{"formula": "corundum (Al2O3)", "case": "Hf_{Al}-Si_{Al}, charge 0, atom: O with 1 Si at 1.72 Å and 3 Al at 1.89 to 2.13 Å, 1.7 Å from the defect", "xc": "HSE06 ΔSCF on r2SCAN geometries", "remark": "such values missed their lab check", "EB(O 1s) − EB(O 1s, perfect crystal) [eV]": 0.59}
{"formula": "SiO2/Si(110) stack", "case": "O atom (bonded to 1 P at 1.61 Å and 1 Si at 1.63 Å with an angle of 153°; bonded to the added P; 1.8 Å into the amorphous SiO2 from the interface) at a Si dangling bond (backed by two O and one Si) with P in place of the Si (charge 0; 1.5 Å into the amorphous SiO2 from the interface) in a stack", "xc": "r2SCAN ΔSCF on HSE06 geometries", "remark": "atoms' shifts narrowly missed their lab check; one small model of the interface", "ΔBE (O 1s, same atom, with defect minus without) [eV]": 0.14}
{"formula": "amorphous Al2O3/amorphous InGaZn4O7 heterostructure", "case": "O atom (bonded to 1 H at 0.98 Å and 2 Al at 1.80 to 1.86 Å; bonded to the added H; 3.1 Å into the amorphous Al2O3 from the interface) at an O vacancy with added H (charge +3; 3.7 Å into the amorphous Al2O3 from the interface) in a stack", "xc": "HSE06 ΔSCF", "remark": "atoms' shifts narrowly missed their lab check; one small model of the interface; includes a wider rearrangement of the stack; atoms move off their sites; the passivant doesn't stay bonded at the defect; a lower structure may be missing", "ΔBE (O 1s, same atom, with defect minus without) [eV]": 2.86}
{"formula": "alpha-quartz SiO2", "sg": "P3221", "case": "Al on Si's site next to interstitial Li, charge 0, atom: O with 1 Si at 1.60 Å, 1 Al at 1.77 Å and 1 Li at 1.92 Å, 1.8 Å from the defect", "xc": "PBEsol ΔSCF on r2SCAN geometries", "remark": "such values missed their lab check", "EB(O 1s) − EB(O 1s, perfect crystal) [eV]": -0.70}
{"formula": "SiO2 on relaxed Si0.25Ge0.75(001)", "case": "O atom (bonded to 2 Si at 1.61 to 1.65 Å with an angle of 135°; 3.4 Å from the defect's centre; 1.4 Å into the amorphous SiO2 from the interface) at a Ge dangling bond (backed by two Si and one Ge) (charge -1; 0.7 Å into the Si0.25Ge0.75 from the interface) in a stack", "xc": "HSE06 ΔSCF", "remark": "atoms' shifts narrowly missed their lab check; one small model of the interface; the alloy is an ordered stand-in", "O 1s core-electron binding energy shift (ΔCEBE), zeroed at the interior average of the amorphous SiO2 film without the defect [eV]": -1.38}
{"formula": "surface-hydroxylated m-ZrO2(001) (7.5 OH_br/nm²)", "case": "O atom (in C6H17HfN2O; bonded to H and Hf, and to Zr of the surface) of the adsorbed product of the step O-Hf(NEtMe)3* + H2O → O-Hf(NEtMe)2(OH)* + HNEtMe (earlier: Hf(NEtMe)4 binds at O-H and loses NEtMe as HNEtMe), adsorbed at an areal density of 0.93/nm²", "xc": "HSE06 ΔSCF on r2SCAN+rVV10 geometries", "remark": "not checked against measurements; the product may have lower forms", "O 1s binding energy shift relative to O bonded to 2 H in gas-phase H2O [eV]": -3.17}
{"formula": "m-HfO2(001) between two TaN(001) contacts", "case": "added O atom (bonded to 4 Ta at 2.02 to 2.12 Å; 3.4 Å into the electrode from the electrode's outer plane) at interstitial O (3.4 Å into the electrode from the electrode's outer plane) in a stack", "xc": "LAK ΔSCF on r2SCAN geometries", "remark": "atoms' shifts narrowly missed their lab check; one small model of the interface; the stack has a lower, rebuilt form; includes a wider rearrangement of the stack; the shift's zero is unsure by a few tenths of an eV; includes this model's interface dipole", "ΔEB(O 1s) with respect to the mean EB 3 to 5.5 Å from the metal in monoclinic HfO2(001) without the defect [eV]": -0.47}
{"formula": "hydroxylated (0001) slab of hexagonal La2O3 (OH coverage: 10.0 nm⁻²)", "case": "surface O atom (bonded to 5 La; 3.3 Å below the adsorbate-free surface's top heavy atom; one of 2 alike) beside reacted H2S (split into SH (on La) and H (on O)), adsorbed at an areal density of 0.83/nm²", "xc": "HSE06 ΔSCF on r2SCAN+rVV10 geometries", "remark": "its lab check passed, but had no case like this; one of several forms of this termination; the surface is metastable, as it has a lower form; the substrate's O line converged slowly; other products may be lower; a little less sure, as it converged slowly", "O 1s binding energy shift relative to the substrate peak [eV]": -0.22}
{"formula": "bixbyite In2O3", "sg": "Ia-3", "case": "Hf on In's site next to Zn on In's site, charge 0, on the In site with 6 O at 2.13 to 2.23 Å and the In site with 6 O at 2.18 Å, atom: O with 1 Hf at 2.12 Å, 2 In at 2.13 to 2.19 Å and 1 Zn at 2.24 Å, 2.1 Å from the defect", "xc": "r2SCAN ΔSCF", "remark": "such values missed their lab check", "EB(O 1s) − EB(O 1s, perfect crystal) [eV]": -0.10, "initial-state term of ΔEB(O 1s) (defective minus perfect crystal) [eV]": -0.21, "core-hole screening component of the oxygen 1s XPS chemical shift vs. the defect-free crystal [eV]": 0.11}
{"formula": "β-Si3N4(0001) with 6.0 NH2 and 6.0 NH per nm²", "case": "O atom (in C5CrO5; bonded to C; 5.1 Å above the adsorbate-free surface's top heavy atom) of the adsorbed product of the step Cr(CO)6 → Cr(CO)5* + CO, coverage 0.67 per nm²", "xc": "r2SCAN ΔSCF on r2SCAN+rVV10 geometries", "remark": "not checked against measurements; the product may have lower forms", "EB(O 1s) − EB(O 1s, O bonded to C in Cr(CO)6 gas) [eV]": -3.10, "O 1s binding-energy shift excluding final-state relaxation, relative to O bound to C in gaseous Cr(CO)6 [eV]": -2.26, "screening contribution to the O 1s binding energy shift with respect to O bound to C in gaseous Cr(CO)6 [eV]": -0.84}
{"formula": "amorphous Ga-Zn-O with Ga:Zn = 5:1", "case": "O atom (neighbours Ga at 1.84 Å (which has 4 O), Ga at 1.87 Å (4 O), Ga at 1.97 Å (5 O); 3.14 Å from the defect) at an O vacancy (charge +2; the missing O was bonded to 3 Ga; nearest metals Ga at 1.5 Å, Ga at 2.0 Å, Ga at 2.8 Å, Ga at 3.0 Å and Ga at 3.4 Å)", "xc": "LAK ΔSCF on r2SCAN geometries", "remark": "not checked against measurements; a learned potential made the glass; without the cell's charged background, about 0.2 eV higher per unit of positive charge", "oxygen 1s core-level binding energy minus its mean value in the film without defects [eV]": -0.10}
{"formula": "tetragonal SnO", "case": "Y_{Sn}-Y_{Sn}, charge +2, atom: O with 2 Y at 2.12 to 2.19 Å, 1 Sn at 2.20 Å and 1 O at 2.70 Å, part of the defect", "xc": "HSE06 ΔSCF on r2SCAN geometries", "remark": "such values missed their lab check", "EB(O 1s) − EB(O 1s, perfect crystal) [eV]": -0.13}
{"formula": "amorphous HfO2 on amorphous In2O3", "case": "O atom (bonded to 3 In at 2.03 to 2.16 Å; 3.0 Å from the defect's centre; 4.2 Å into the amorphous In2O3 from the interface) at an O vacancy (charge 0; 1.3 Å into the amorphous In2O3 from the interface) in a stack", "xc": "HSE06 ΔSCF", "remark": "atoms' shifts narrowly missed their lab check; one small model of the interface", "O 1s core-electron binding energy shift (ΔCEBE), zeroed at the interior average of the amorphous In2O3 film without the defect [eV]": -0.84}
{"formula": "(2×2)-O/Ru(0001) (0.25 ML, hcp hollow)", "case": "O atom (bonded to S, and to Ru of the surface) of intact adsorbed SOCl2, adsorbed at an areal density of 0.99/nm²", "xc": "PBEsol ΔSCF on r2SCAN+rVV10 geometries", "remark": "not checked against measurements; at best metastable, as a reacted form is lower", "ΔBE(O 1s) vs. O bonded to S in SOCl2(g) (adsorbate-free surface work function Φ added) [eV]": -2.06}
{"formula": "Si0.75Ge0.25(110) strained to Si, with nitrided SiO2 on top", "case": "O atom (bonded to 2 Si at 1.60 to 1.66 Å with an angle of 157°; 3.1 Å from the defect's centre; 0.7 Å into the amorphous SiO2 from the interface) at a Si dangling bond (backed by two Si and one Ge) (charge -1; 0.3 Å into the Si0.75Ge0.25 from the interface) in a stack", "xc": "HSE06 ΔSCF", "remark": "atoms' shifts narrowly missed their lab check; one small model of the interface", "O 1s core-electron binding energy shift (ΔCEBE), zeroed at the interior average of the amorphous SiO2 film without the defect [eV]": -1.49}
{"formula": "amorphous Ga-Zn oxide (Ga:Zn = 1:1)", "case": "O atom (neighbours Ga at 1.84 Å (which has 4 O), Ga at 1.85 Å (4 O), Zn at 1.93 Å (4 O); 3.76 Å from the defect) at an O vacancy (charge +2; the missing O was bonded to 2 Ga and 1 Zn; nearest metals Ga at 1.9 Å, Zn at 2.0 Å, Ga at 2.7 Å, Ga at 3.3 Å and Zn at 3.4 Å)", "xc": "r2SCAN ΔSCF", "remark": "not checked against measurements; a learned potential made the glass; without the cell's charged background, about 0.2 eV higher per unit of positive charge", "oxygen 1s core-level binding energy minus its mean value in the film without defects [eV]": 0.22}
{"formula": "m-HfO2", "case": "Lu_{Hf}-Cu_{i}, charge -2, atom: O with 1 Cu at 2.07 Å, 2 Hf at 2.08 to 2.10 Å, 1 Lu at 2.20 Å and 1 O at 2.52 Å, 2.1 Å from the defect", "xc": "r2SCAN ΔSCF", "remark": "such values missed their lab check", "O 1s binding energy shift with respect to the corresponding site in the pristine bulk [eV]": -0.91, "O 1s XPS chemical shift vs. the mean of all oxygen sites in the defect-free crystal [eV]": -1.16, "initial-state contribution to the O 1s core-level shift relative to the same site in the perfect crystal [eV]": -0.50, "screening contribution to the O 1s binding-energy shift with respect to the corresponding site in the pristine crystal [eV]": -0.41}
{"formula": "amorphous Hf0.5Zr0.5O2/amorphous SiO2 heterostructure", "case": "O atom (bonded to 1 H at 0.97 Å, 1 Si at 1.70 Å and 1 Hf at 2.21 Å; bonded to the added H; 0.9 Å into the amorphous SiO2 from the interface) at interstitial H (charge +1; 1.7 Å into the amorphous SiO2 from the interface) in a stack", "xc": "r2SCAN ΔSCF on HSE06 geometries", "remark": "atoms' shifts narrowly missed their lab check; one small model of the interface; includes this model's interface dipole", "O 1s core-electron binding energy shift (ΔCEBE), zeroed at the interior average of the amorphous Hf0.5Zr0.5O2 film without the defect [eV]": 3.65}
{"formula": "layer of (001)-oriented m-HfO2 with an amorphous SiO2 underlayer", "case": "O atom (bonded to 2 Si at 1.63 to 1.98 Å and 1 Hf at 2.16 Å; 2.5 Å from the defect's centre; 0.7 Å into the amorphous SiO2 from the interface) at interstitial H (charge -1; 3.1 Å into the amorphous SiO2 from the interface) in a stack", "xc": "HSE06 ΔSCF", "remark": "atoms' shifts narrowly missed their lab check; one small model of the interface", "ΔBE (O 1s, same atom, with defect minus without) [eV]": 0.45}
{"formula": "amorphous Al2O3 on amorphous SiO2", "case": "O atom (bonded to 1 H at 0.99 Å and 2 Al at 1.82 to 1.83 Å; bonded to the added H; 4.6 Å into the amorphous Al2O3 from the interface) at an O vacancy with added 2 H (charge +2; 3.0 Å into the amorphous Al2O3 from the interface) in a stack", "xc": "r2SCAN ΔSCF on HSE06 geometries", "remark": "atoms' shifts narrowly missed their lab check; one small model of the interface", "ΔBE (O 1s, same atom, with defect minus without) [eV]": 4.55}
{"formula": "amorphous Al2O3 film with Mo(110) top and bottom electrodes and 6.2 × 10¹⁴ cm⁻² of extra oxygen", "case": "O atom (bonded to 3 Al at 1.74 to 1.93 Å; 2.8 Å from the defect's centre; 3.1 Å into the amorphous Al2O3 from the electrode's outer plane) at H on O's site (1.0 Å outside the electrode's outer plane) in a stack", "xc": "LAK ΔSCF on r2SCAN geometries", "remark": "atoms' shifts narrowly missed their lab check; one small model of the interface; the stack has a lower, rebuilt form; the shift's zero is unsure by a few tenths of an eV", "O 1s binding energy minus its average over sites 3 to 5.5 Å from the metal in amorphous Al2O3 without the defect [eV]": -0.59}
{"formula": "amorphous In-Ga oxide (In:Ga = 1:2)", "case": "O atom (neighbours Ga at 1.91 Å (which has 4 O), Ga at 1.92 Å (4 O), In at 2.26 Å (5 O); 1.64 Å from the defect) at an O vacancy (charge +2; the missing O was bonded to 3 Ga; nearest metals Ga at 1.9 Å, Ga at 2.1 Å, Ga at 2.4 Å, Ga at 3.1 Å and In at 3.3 Å)", "xc": "HSE06 ΔSCF on r2SCAN geometries", "remark": "not checked against measurements; a learned potential made the glass; without the cell's charged background, about 0.2 eV higher per unit of positive charge", "oxygen 1s core-level binding energy minus its mean value in the film without defects [eV]": 0.84}
{"formula": "Ir(111) slab with a p(2×2) array of O adatoms in threefold fcc positions (¼ monolayer)", "case": "O atom (in Cl3OW; bonded to W) of reacted WOCl4 (split into Cl3OW (on Ir and O) and Cl (on Ir)), adsorbed at an areal density of 0.98/nm²", "xc": "r2SCAN ΔSCF on r2SCAN+rVV10 geometries", "remark": "not checked against measurements; other products may be lower", "ΔBE(O 1s) vs. O bonded to W in WOCl4(g) (adsorbate-free surface work function Φ added) [eV]": -2.81, "O 1s BE shift, initial-state part (adsorbate-free surface WF added, reference: O bonded to W in gas-phase WOCl4) [eV]": -0.29, "O 1s BE shift due to final-state effects, referenced to O bound to W in WOCl4 vapor (WF of the adsorbate-free surface added to the BE) [eV]": -2.52}
{"formula": "amorphous In-Ga oxide (In:Ga = 2:1)", "case": "O atom (of a hydroxyl; neighbours In at 2.22 Å (which has 6 O), In at 2.24 Å (5 O), In at 2.41 Å (4 O); H at 0.989 Å; 0.99 Å from the defect) at interstitial H (charge -1; as a hydroxyl; nearest metals Ga at 2.4 Å, In at 2.5 Å, In at 2.6 Å, In at 2.6 Å and In at 2.9 Å)", "xc": "HSE06 ΔSCF on r2SCAN geometries", "remark": "a learned potential made the glass; it may ionize in a larger cell; metals trap two of the electrons, and in HSE06 such forms are almost never as stable as charge +1; without the cell's charged background, about 0.2 eV higher per unit of positive charge", "oxygen 1s core-level binding energy minus its mean value in the film without defects [eV]": 1.01}